DFT results

Compound; Symmetry; Case; Method; Result
AgCNS; C2/c; at 4 GPa; PBEsol; "longest distance from C to its first shell of neighbours 1.171 Å; change in volume -12.32 %"
CS2; Cmce; -; HSE06+D3; longest distance from C to its first shell of neighbours 1.542 Å
SiC; Cmmm; at 4 GPa; r²SCAN+D3(BJ); "longest distance from C to its first shell of neighbours 1.366 Å; change in volume -3.438 %"
ordered Ge0.5Si4.5C; Pmm2; -; r2SCAN; longest distance from C to its first shell of neighbours 2.060 Å